Calculated properties

With LDA, we obtain for a thin film exposing the (010) face of intermetallic Ru2PtGa3 (about 13 Å thick ({110} on the underlying cubic axes), with Ir for the outermost Ru) a WF of 5.17 eV.
With SOGGA, we obtain for a (010) film of VNi2Ge (about 8 Å thick (on the ordered crystal's own axes), with Co for the outermost Ni) a WF of 4.61 eV.
Calculations on an isolated sheet of titanium tin selenide (TiSn2Se6) in C2/m, No. 12 (2 layers) with LDA yield a WF of 5.87 eV.
Calculations on the (10-11) intermetallic Pt4Cu surface in R-3m, No. 166 (7.1 Å film) with PBEsol yield a WF of 5.62 eV.
With PBEsol, we obtain for the (101) intermetallic Mg3IrAu2 surface in P4/mmm, No. 123 (15.0 Å film) a WF of 4.04 eV.
Calculations on a thin film exposing the (110) face of intermetallic MgRuGa (about 14 Å thick, with In for the outermost Ga) with PBEsol yield a WF of 4.31 eV.
With PBEsol, we obtain for a (110) film of YAuAgIn (about 10 Å thick) a WF of 3.94 eV.
With HSE06, we obtain for the (100) face of lanthanum silver oxide (LaAgO) in P4/nmm, No. 129 (12.0 Å film) (remark: doubtful) a WF of 2.12 eV.
With HSE06, we obtain for a thin film exposing the (001) face of magnesium tantalum germanide (MgTaGe) (about 14 Å thick (on the ordered crystal's own axes), with Cd for the outermost Mg) a WF of 4.49 eV.
With HSE06, we obtain for the (001) intermetallic Ta2NbW3Mo6 surface in Immm, No. 71 (6.7 Å film) a WF of 4.79 eV.
Calculations on the (010) surface of FeIr4Rh3 in C2/m (6.7 Å film) with PBEsol yield a WF of 4.78 eV.
With optB88-vdW, we obtain for a (100) film of SrScP (about 10 Å thick (on the ordered crystal's own axes), with Zr for the outermost Sc) a WF of 3.46 eV.